Calculated properties

## BaZnTe2O7 in Ama2
r²SCAN+D3(BJ)-ATM results
theoretical direct gap E<sub>g</sub>,dir: 2.469 eV

## In3GaAlSb5 in R3m
r²SCAN+SOC results
remark: doubtful: it includes the strain energy of another functional's geometry
formation energy from the elements: -0.23 eV atom⁻¹